| crystal | space group | case | theory | result |
|---|---|---|---|---|
| monoclinic Ga2HfO5 | No. 12 | temperature: 300 | r²SCAN | r2SCAN-BTE phonon thermal conductivity at 300 K, maximised over all directions 13.24 W m-1 K-1; directionally averaged lattice thermal conductivity κ_l at 300 K for a monoisotopic composition (Peierls–Boltzmann equation, r2SCAN) 7.95 W m-1 K-1; Γ_4ph/Γ_total of heat-carrying phonons at 300 K (r2SCAN, BTE) 6.8 %; mean free path above which phonons carry half of the heat at 300 K (Boltzmann transport, r²SCAN) 38.1 nm; lattice thermal conductivity along the a axis at 300 K from the Boltzmann transport equation with r2SCAN 4.24 W m-1 K-1; b-axis lattice thermal conductivity at 300 K from the Boltzmann transport equation with r2SCAN 13.24 W m-1 K-1 |
| monoclinic Zn2Sn2Sb3As | No. 5 | - | r2SCAN+rVV10 | r2SCAN-BTE phonon thermal conductivity at 300 K, maximised over all directions 11.06 W m-1 K-1 |